Calculated properties

[r2SCAN+U shifted to the HSE06 gap] V4OF11 (P-1): long-wavelength refractive index = 1.71, electronic part of the relative permittivity (εel) = 2.92, RI at 589 nm = 1.77, birefringence in the long-wavelength limit = 0.242, birefringence Δn at 589 nm = 0.305, Abbe's number = 12
[r2SCAN+U shifted to the HSE06 gap] Br8K5U (I-4): long-wavelength refractive index = 1.74, electronic part of the relative permittivity (εel) = 3.04, RI at 589 nm = 1.77, birefringence in the long-wavelength limit = 0.007, birefringence Δn at 589 nm = 0.010, Abbe's number = 32
[r2SCAN+rVV10 shifted to the HSE06 gap] Ag3P4S12Tl5 (C2/c): long-wavelength refractive index = 2.56, electronic part of the relative permittivity (εel) = 6.54, RI at 589 nm = 2.74, birefringence in the long-wavelength limit = 0.092, birefringence Δn at 589 nm = 0.108, direct-transition absorption onset at α = 1 × 10⁴ cm⁻¹ = 2.79 eV
[r2SCAN shifted to the HSE06 gap] BaN4Ta2 (Cc): long-wavelength refractive index = 2.28, electronic part of the relative permittivity (εel) = 5.18, RI at 589 nm = 2.38, birefringence in the long-wavelength limit = 0.102, birefringence Δn at 589 nm = 0.110, Abbe's number = 16
[r2SCAN+U shifted to the HSE06 gap] CsPbCrF6 (Imma): long-wavelength refractive index = 1.60, electronic part of the relative permittivity (εel) = 2.55, RI at 589 nm = 1.61, birefringence in the long-wavelength limit = 0.031, birefringence Δn at 589 nm = 0.034, Abbe's number = 51
[r2SCAN+U shifted to the HSE06 gap] F8Mn3O (P-1): long-wavelength refractive index = 1.91, electronic part of the relative permittivity (εel) = 3.63, RI at 589 nm = 2.03, birefringence in the long-wavelength limit = 0.212, birefringence Δn at 589 nm = 0.351, direct-transition absorption onset at α = 1 × 10⁴ cm⁻¹ = 2.01 eV
[r2SCAN shifted to the HSE06 gap] Gd2O6S (C2/c): long-wavelength refractive index = 1.83, electronic part of the relative permittivity (εel) = 3.36, RI at 589 nm = 1.85, birefringence in the long-wavelength limit = 0.046, birefringence Δn at 589 nm = 0.049, Abbe's number = 69
[r2SCAN shifted to the HSE06 gap+SOC] AtLaO2Sr (P21/m): long-wavelength refractive index = 2.03, electronic part of the relative permittivity (εel) = 4.12, RI at 589 nm = 2.10, birefringence in the long-wavelength limit = 0.082, birefringence Δn at 589 nm = 0.099, Abbe's number = 19